DFT results

Within SevenNet-0 (machine-learned potential), MoPd4 intermetallic [R-3m, rhombohedral] (remark: without LO-TO splitting) is found to have a maximum zone-center phonon frequency (no LO-TO splitting) of 238 cm^-1. Within HSE06, RhIr intermetallic [P-3m1, trigonal] is found to have a density of states within about 0.2 eV of the Fermi energy of 1.148 states/eV per atom and an average Fermi velocity of 5.065 10⁵ m/s. Within SevenNet-0 (machine-learned potential), the scandium zinc bismuth oxide ScZn2BiO6 [R3, rhombohedral] (remark: without LO-TO splitting) is found to have a maximum zone-center phonon frequency (no LO-TO splitting) of 581 cm^-1. Within HSE12s, In2GaZnAu4Ba2 [C222, orthorhombic] (+2% isotropic strain within the (001) plane) is found to have a calculated energy gap of 0.0 eV. NiCuIn intermetallic [Imma, orthorhombic] was studied in HISS, where its density of states within about 0.2 eV of the Fermi energy equals 0.270 states/eV per atom. ZnInSn [P4/nmm] was studied in PBEsol (remark: without LO-TO splitting), where its maximum zone-center phonon frequency (no LO-TO splitting) equals 160 cm^-1. Sc4Se3STe2 [C2, monoclinic] (+1% isotropic strain within the (010) plane) was studied in r2SCAN, where its unit-cell parameter a equals 6.685 Å, its cell parameter along the b axis equals 12.56 Å, its cell length c equals 6.685 Å, its crystal density equals 4.346 g/cm³, its ⟨dNN⟩ equals 2.690 Å and its d_min(Te–first shell) equals 2.903 Å. Within r2SCAN, HgHfPd intermetallic [P4/nmm, tetragonal] is found to have a ΔEf of -0.4 eV atom⁻¹.